HSE06-D3(BJ)//r2SCAN+rVV10 predicts that the etch step (*Si)2SnF2 + F2(g) → (*Si)SnF3 + *SiF (F2 breaking the Sn-Si back bond; once the site has reacted with 1 F2; Sn in place of the reacting Si atom) on Si(100)-(2×1), with one F on each dimer atom (1.18 nm² cell) (remark: its k-points omit Γ, so the gap may be too wide) has a calculated thin-slab bandgap (before the etch step, surface states included) of 1.85 eV, an E_HOMO (slab, before reaction, vs. vacuum) of -7.28 eV, a vacuum-aligned LUMO level of the starting slab of -5.43 eV, a calculated post-step slab gap (thin slab, incl. surface states, free of gaseous products) of 2.07 eV, a highest occupied energy level of the slab relative to vacuum after the reaction step and removal of any gaseous product of -7.49 eV and a lowest unoccupied energy level of the slab relative to vacuum after the reaction step and removal of any gaseous product of -5.42 eV.

HSE06-D3(BJ)//r2SCAN+rVV10 gives the reaction O-H* + Si2H6 → O-SiH2(SiH3)* + H2 (first ligand exchange) on α-cristobalite SiO2(101) with 4.9 single silanols per nm² (1.63 nm² cell) a calculated electronic gap of the thin slab model with its surface states prior to the reaction step of 7.75 eV, a pre-reaction HOMO level of the slab relative to E_vac of -9.20 eV, an E_LUMO − E_vac of the slab before reaction of -1.44 eV, a calculated E_LUMO − E_HOMO of the thin slab in the TS configuration (surface states counted) of 5.60 eV, a calculated E_LUMO − E_HOMO of the thin slab after the step (surface states counted, any volatile product removed) of 6.53 eV and a slab HOMO energy vs. vacuum after reaction (any gas-phase product removed) of -7.86 eV.